Calculated properties

AlGaAsSb in Pm, 3 + 3 superlattice
functional: DFT-LDA
atomic volume: 25.3 Å³ per atom

RuBiO3 in R3c, No. 161
functional: MACE-MPA-0 (machine-learned potential)
atomic volume: 12.8 Å³ per atom

ordered Ba0.5Sr0.5TiO3 in Pmm2, No. 25, 2/2 SL
functional: MACE-MPA-0 (machine-learned potential)
atomic volume: 12.9 Å³ per atom

InAgAu2 in Pmm2, No. 25
functional: DFT (PBEsol)
atomic volume: 18.1 Å³ per atom

ordered Ga0.5Al0.5Sb in P3m1, No. 156
functional: DFT (PBEsol)
atomic volume: 28.9 Å³ per atom

ordered HfGe0.5Si0.5O4 in I-4, No. 82
functional: MACE-MPA-0 (machine-learned potential)
atomic volume: 10.3 Å³ per atom

SnInCuAg5 in Pmm2, No. 25, 1/1 SL
functional: PET-MAD-S 1.6 (machine-learned potential)
atomic volume: 17.8 Å³ per atom

Ba3SrBiSb in Imm2, 1 + 1 superlattice
functional: optB88-vdW
atomic volume: 44.1 Å³ per atom